{"formula": "BiSbSTe2", "case": "2D sheet, in-plane strain: -1%, biaxial", "xc": "PBE+SOC", "electron affinity [eV]": 4.59}
{"formula": "ordered Ge2PBr0.5Cl0.5", "case": "2D sheet", "xc": "DFT-HSE06", "remark": "doubtful", "electron affinity [eV]": 4.02}
{"formula": "InI", "case": "2D sheet, +1% in-plane uniaxial strain perpendicular to the shortest lattice vector", "xc": "DFT-PBE", "electron affinity [eV]": 2.79}
{"formula": "Bi2InSbSe6", "case": "2D sheet", "xc": "DFT-PBE", "remark": "doubtful", "electron affinity [eV]": 4.76}
{"formula": "BN", "case": "2D sheet", "xc": "HSE06@PBE", "electron affinity [eV]": 0.99}
{"formula": "CoCl2", "case": "2D sheet, uniaxial ε = -0.75% along the shortest lattice translation", "xc": "PW91", "electron affinity [eV]": 6.07}
{"formula": "GaS", "case": "sheet", "xc": "HSE06@PBE", "electron affinity [eV]": 3.45}
{"formula": "Pb3GeSe4", "case": "2D sheet", "xc": "DFT (LDA)", "remark": "doubtful", "electron affinity [eV]": 3.32}
{"formula": "MoS2", "case": "2D sheet, +0.8% in-plane uniaxial strain perpendicular to the shortest lattice vector", "xc": "DFT (LDA)", "electron affinity [eV]": 4.20}
{"formula": "ordered Hf0.5Ti0.5S3", "case": "2D sheet", "xc": "DFT-HSE06", "remark": "doubtful", "electron affinity [eV]": 4.81}
{"formula": "ScGe2SbS5", "case": "2D sheet, in-plane strain: +0.5%, biaxial", "xc": "DFT-HSE06", "remark": "doubtful", "electron affinity [eV]": 5.47}
{"formula": "MgBr2", "case": "2D sheet", "xc": "DFT-HSE06", "electron affinity [eV]": 2.07}
{"formula": "GaTe", "case": "sheet", "xc": "DFT-PBEsol", "electron affinity [eV]": 3.82}
{"formula": "AuCuO4Br2", "case": "2D sheet", "xc": "DFT-r2SCAN", "electron affinity [eV]": 5.98}
{"formula": "GaSe", "case": "2D sheet, in-plane strain: +0.75%, biaxial", "xc": "PBEsol+D3", "electron affinity [eV]": 3.85}
{"formula": "ordered GeTe0.75S0.25", "case": "2D sheet", "xc": "PBE+rVV10L", "electron affinity [eV]": 3.46}